CoSiSe [#14] by r²SCAN => calculated density 6.16 g/cm^3, E_coh 4.28 eV atom⁻¹
Na4MgSi2Se6 [#5] by r²SCAN => calculated density 3.50 g/cm^3, formation energy with respect to competing phases -15 meV atom⁻¹, E_coh 3.48 eV atom⁻¹ [lab value: density = 3.506 g/cm³ (monoclinic, from X-ray cell)]
ordered Ba0.5Sr0.5ThO3 [#155] by r²SCAN => calculated density 7.29 g/cm^3, E_coh 6.88 eV atom⁻¹
KAgPdF6 [#216] by r²SCAN => calculated density 4.78 g/cm^3, formation energy with respect to competing phases 45 meV atom⁻¹, E_coh 3.30 eV atom⁻¹